Calculated properties

Q: What does BEEF-vdW on rescaled rev-vdW-DF2 geometries give for subsurface interstitial Si under the Al-terminated Al3Ta(110) surface (1.4 Si atoms/nm², most stable site 2.15 to 5 Å deep) (remark: the same calculation in rev-vdW-DF2 missed its lab check on pure metals; metastable, as a structure with a displaced host atom lies over 1 eV lower; reference state: metastable, as a structure with a displaced host atom lies lower)?
A: The energy referenced to silicon adsorbed on the surface is 2.57 eV.